Calculated properties

Within LAK + Boltzmann transport with a constant mean free path, BaSb2 in P21/m, #11 (after r2SCAN structural relaxation, unit cell with b < a < c) (remark: not checked against measurements; without dispersion, so weakly bound layers or chains may lie too far apart; its Fermi surface is small, so slight doping could change this greatly) is found to have a three-axis-averaged transverse orbital Δρ/ρ(0) at Bℓ = 100 T nm (ℓ the mean free path) of 9.1 %, a three-axis-averaged transverse orbital Δρ/ρ(0) at Bℓ = 1000 T nm (ℓ the mean free path) of 280 %, a longitudinal Lorentz-force magnetoresistance Δρ/ρ0 (three-axis mean, B × mean free path = 100 T nm) of 3.8 % and a longitudinal Lorentz-force magnetoresistance Δρ/ρ0 (three-axis mean, B × mean free path = 1000 T nm) of 30 %.
the gas-phase ion-pair dissociation e⁻ + HfOBr2 → HfBr2⁺ + O⁻ + e⁻ was studied in r2SCAN-D4//ωB97X-D3(BJ) (remark: not checked against measurements), where its thermodynamic threshold (T = 0 K) equals 13.26 eV.
Within RPBE//rev-vdW-DF2, the reaction Al(acac)* → Al* + acac* on Al/Sc-terminated Al3Sc(111) (acac: acetylacetonate) (remark: DFT didn't follow the whole path) is found to have an activation energy from the adsorbed reactant of 1.70 eV.
Si in an interstitial position in wurtzite cadmium sulphide (at the chemical-potential limit giving the lowest formation energy, Δμ(Si) = 0 eV (elemental reference)) was studied in r2SCAN+rVV10 with HSE06 band edges (remark: a lower state may be missing; the guest may have taken a host atom's site; an unsure finite-size correction; not checked against measurements), where its ΔEf(q = +4) with the Fermi energy at the VBM equals -1.76 eV.
the gas-phase dissociation ZnMe(vinyl) → ZnMe + C2H3 was studied in r2SCAN-D4//ωB97X-D3(BJ) (remark: not checked against measurements), where its D_0 equals 3.25 eV.
The reaction AsH3 → AsH2* + H* (with the H going to the surface's O, opening one of the surface's Si-O bonds) on amorphous SiO2 dried to 1.4 free OH per nm², with strained Si atoms exposed (simulation cell cross-section 1.45 nm²) was studied in optB88-vdW//r2SCAN+rVV10 (remark: not checked against measurements; one patch of a glass that a learned potential made; the slab has a lower form), where its reaction energy from the separated reactants to the adsorbed products equals -1.26 eV.
wurtzite AlN with Ga on 8.33% of the cation sites (stress-free, one quasi-random Al44Ga4N48 cell) was studied in HSE06 hybrid DFT (remark: not checked against measurements), where its a equals 3.111 angstrom and its c lattice parameter equals 4.989 angstrom.
Within r2SCAN+rVV10//rev-vdW-DF2, the reaction SiCl2I* → SiClI* + Cl* on Ni/Si-terminated NiSi(111) (remark: the same calculation in rev-vdW-DF2 missed its lab check) is found to have an activation energy from the adsorbed reactant of 0.24 eV.
an isolated neutral Li–Lu atom pair (head-on approach along the lowest potential curve found, at the stated c.m. energy) was studied in scalar-relativistic PBE0 (remark: not checked against measurements), where its turning-point distance for a collision energy of 1 eV equals 1.933 angstrom, its turning-point distance for a collision energy of 3 eV equals 1.637 angstrom, its turning-point distance for a collision energy of 10 eV equals 1.295 angstrom, its turning-point distance for a collision energy of 30 eV equals 1.020 angstrom, its turning-point distance for a collision energy of 100 eV equals 0.740 angstrom and its turning-point distance for a collision energy of 300 eV equals 0.526 angstrom.
interstitial oxygen in amorphous indium gallium zinc oxide (In:Ga:Zn = 1:2:1) (electron chemical potential at the CBM, ½O2 as the reservoir) was studied in HSE06 hybrid DFT (remark: a learned potential made the glass; not checked against measurements, and a related check on crystals missed), where its root-mean-square deviation of the formation energy from its site average, charge 0 equals 0.20 eV and its root-mean-square deviation of the formation energy from its site average, charge -2 equals 0.37 eV.
the gas-phase reaction MoO2Br2 + C6H5OH → MoO(OC6H5)(OH)Br2 (second reactant: a molecular model of a phenolic hydroxyl; surface modeled: an oxidised carbon mask, or a resist) was studied in transition-state theory with Eckart tunneling on PBE0-D3(BJ)//ωB97X-D3(BJ) (remark: not checked against measurements), where its common logarithm of the high-pressure limiting rate coefficient in cm³ molecule⁻¹ s⁻¹ at 100 °C equals -24.1, its common logarithm of the high-pressure limiting rate coefficient in cm³ molecule⁻¹ s⁻¹ at 200 °C equals -22.5, its common logarithm of the high-pressure limiting rate coefficient in cm³ molecule⁻¹ s⁻¹ at 300 °C equals -21.3 and its common logarithm of the high-pressure limiting rate coefficient in cm³ molecule⁻¹ s⁻¹ at 400 °C equals -20.5.
chlorine incorporated in place of oxygen in the amorphous InGaZnO4 network (EF at the CB minimum, chemical potentials set to half the Cl2 and O2 energies, oxygen site previously 1.86 Å from Ga, 1.97 Å from Zn and 2.21 Å from In) was studied in HISS (remark: a learned potential made the glass; not checked against measurements; one site in one model; includes a lasting rearrangement of the glass), where its ΔEf (charge -1) equals 3.77 eV.
Within r2SCAN with HSE06 band edges + a hydrogenic model with r2SCAN's band mass, Ta substituting for C in 3C-silicon carbide (remark: spin-orbit coupling matters here, and is left out; less sure for a partly filled d or f shell) is found to have a (0/+) donor level above the valence band of 2.19 eV and a (0/+) donor level below the conduction band of 0.04 eV.
Within RPBE//rev-vdW-DF2, the reaction AlFI3* → AlFI2* + I* on Al/Ir-terminated IrAl(110) (remark: a bond is so stretched that an adsorbate may be little more than its pieces; the saddle has no imaginary mode on a rigid slab; the barrier may be too low, as DFT didn't follow the whole path) is found to have an activation energy from the adsorbed reactant of 0.02 eV.
Within DLPNO-CCSD(T)/CBS//B3LYP-D4 plus ωB97M-V/SMD solvation with no outer waters, the ligand-exchange equilibrium [Sc(H2O)7]³⁺ + H2PO4⁻ ⇄ [Sc(H2PO4)(H2O)5]²⁺ + 2 H2O in aqueous medium (ligand, in any protonation state: phosphate) (remark: the same calculation in ωB97M-V/SMD missed its lab check; the method's mean absolute error on like measurements is 9.5 log units) is found to have a log K for binding at 25 °C of 12.0.
Within optB86b-vdW, a bilayer of α-In2Se3-type Ga2Se3 (fourfold side up) on α-In2Se3-type Ga2Se3 (fourfold side down) sliding from AbBcA BaCcB to AbBcA CbAaC stacking (stacking listed bottom to top, anions in uppercase) (remark: not checked against measurements; sensitive to the choice of valence shells) is found to have a shear-type domain boundary energy (Frenkel-Kontorova) of 0.655 eV/nm, a tensile domain wall energy γDW from the Frenkel-Kontorova model of 1.235 eV/nm and a tensile soliton width (Frenkel-Kontorova model) of 6.64 nm.
the tetragonal polymorph of Hf0.5Zr0.5O2 (P42/nmc) with cerium replacing 37.5% of the host cations (unstressed, disorder represented by a single Ce12Hf10Zr10O64 quasirandom cell) was studied in HSE06 hybrid DFT (remark: not checked against measurements; the tetragonal cell is distorted, and is tetragonal only on average), where its minimum pseudocubic lattice parameter equals 5.201 angstrom, its second-longest pseudocubic lattice parameter equals 5.216 angstrom and its longest pseudocubic axis equals 5.309 angstrom.
an isolated neutral Rb–Nb atom pair (head-on approach along the lowest potential curve found, at the stated c.m. energy) was studied in scalar-relativistic r2SCAN (remark: not checked against measurements), where its turning-point distance for a collision energy of 1000 eV equals 0.642 angstrom and its turning-point distance for a collision energy of 3000 eV equals 0.4612 angstrom.
Within ωB97M-V without VV10//ωB97X-D3(BJ), gaseous MoO2(NH2) (name: amidodioxomolybdenum) (remark: not checked against measurements) is found to have a rotationally averaged electronic polarisability in the static limit of 8.15 Å³.
Within ωB97M-V//ωB97X-D3(BJ), the gas-phase dissociation MoO2(Me-amd)⁺ → MoO(Me-amd)⁺ + O (Me-amd: N,N'-dimethylacetamidinato) (remark: not checked against measurements) is found to have a fragmentation energy at 0 K of 5.58 eV.
Within PW6B95-D3(BJ)//ωB97X-D3(BJ), the gas-phase protolysis RhH(CO)4 + HCOOH → Rh(HCOO)(CO)4 + H2 (remark: the same calculation in ωB97M-V missed its lab check on transition metals' reaction enthalpies) is found to have a ΔH_rxn at 298 K of 45.4 kJ/mol.
Within DD-PBE0 on HSE06 geometries, a N-vacancy complex in silicon (Si) (charge 0, spin 1/2, about Cs symmetry, nucleus: Si with 3 Si at 2.33 to 2.34 Å, with the most spin) (remark: the isotropic part lacks core polarization) is found to have a ²⁹Si isotropic hyperfine coupling constant of -256 MHz and an anisotropic HF interaction constant b for ²⁹Si (defined by A∥ = a + 2b) of -52.2 MHz.
Within optB88-vdW//rev-vdW-DF2, F atom transfer from adsorbed MoF6 to the Si-terminated Mo3Si(110) surface, leaving MoF5* (remark: this method puts whole depositions too far uphill) is found to have an energy of reaction with all species adsorbed separately of -1.13 eV.
The reaction B-O + HF → B-F + H-O of one molecule with one B-O bond in BPSG dielectric containing three boron and two phosphorus atoms per 14 silicon atoms (represented by Si28B6P4O75) (single site picked for low TS energy, d(B–O) = 1.35 Å, attacked B coordination 3 O, leaving O coordination 1 B + 1 Si, ∠B–O–Si = 155°) was studied in r2SCAN+rVV10 (remark: this method missed its lab check on reaction energies; the glass is a bond-switching model; other bonds change too; the molecule splits at another bond first), where its energy change on reaction, starting from the free gas and the gas-free glass (negative when favoured) equals -0.87 eV.